## zinc-blende InP (F-43m), Cd on In's site next to N on P's site, charge -1, C3v symmetry
HSE06 at r2SCAN's lattice results
average distance between the defect N and its 3 neighbouring In atoms in a supercell of 64 lattice sites sampled at a single k-point: 2.204 Å